DFT results

surface reaction OCHCH2CO(ads) + O(ads) → OCCH2CO(ads) + OH(ads) on Ir(100) by RPBE//rev-vdW-DF2 => activation barrier from reactants adsorbed at infinite separation 0.79 eV
SiO2/Si(001) stack (structure 3), O atom (bonded to 2 Si at 1.60 to 1.63 Å with an angle of 154°; 4.2 Å from the defect's centre; 0.3 Å into the amorphous SiO2 from the interface) at a Si vacancy with added 3 H (charge -1; 3.3 Å into the Si from the interface) in a stack by r2SCAN ΔSCF on HSE06 geometries (remark: atoms' shifts narrowly missed their lab check; one small model of the interface) => O 1s chemical shift relative to the same atom in the absence of the defect -0.27 eV
one F atom replacing one O atom in amorphous In-Ga-Zn oxide (In:Ga:Zn atomic ratio 1:4:1), at an O site originally bonded to Ga at 1.81 Å, Ga at 1.93 Å, Ga at 1.94 Å by r²SCAN (remark: a learned potential made the glass; not checked against measurements; one site in one model) => Fermi level, counted upwards from the conduction band minimum, at which the ion takes two electrons and parts into a neutral O vacancy and a distant ion (charge +1) 0.41 eV
Si3H8* dissociation to SiH3SiH2SiH2* + H* over Br-precovered (8.8 nm⁻²), Si-terminated C54-TiSi2(111), 1.36 nm² cell by optB88-vdW//rev-vdW-DF2 (remark: the same calculation in rev-vdW-DF2 missed its lab check on clean surfaces' barriers; the layer has a lower arrangement that the search missed; the surface itself rearranges; counts from the reactant's rearranged layer; the top may be too high, as its layer is in a higher form than the reactant's; the search may have missed a lower arrangement of the layer; may include a further rebuilding of the surface; the layer is metastable) => ETS − E(gas-phase reactant) 1.88 eV